Computed values

1. BaAgSeF in P4/nmm: r2SCAN+rVV10 shear modulus μ 26 GPa, Young's modulus (Y) 67 GPa
2. Gd6Ag2Au in P-62m: r²SCAN shear modulus μ 22 GPa, Young's modulus (Y) 59 GPa